Q: What does optB86b-vdW give for Cs2AgF4 (Cmce)?
A: The local spin moment on Ag is 0.43 μB.